PdAu3 (P6_3/mmc), (10-10) face, slab thickness = 9.8 Å; DFT (r2SCAN); work function φ 5.25 eV